According to HSE06, Ba2SbTeSe5 in Cmc21 has a calculated band gap with spin-orbit coupling of 0.00 eV.
According to HSE06, Mn3K2Cl8 in C2/m has a calculated least direct gap of 5.12 eV.